Simulation summary

We ran RPBE//rev-vdW-DF2 on BHOH on Mo(111) (remark: the same calculation in rev-vdW-DF2 missed its lab check) and found that its formation energy (against BH3(g), H2O(g) and H2(g)) is -2.26 eV.

We ran optB88-vdW//rev-vdW-DF2 on SiIOH on Si-terminated h-MoSi2(10-11) (remark: the same calculation in rev-vdW-DF2 missed its lab check) and found that its formation energy (against H2O(g), SiH4(g), HI(g) and H2(g)) is -2.63 eV.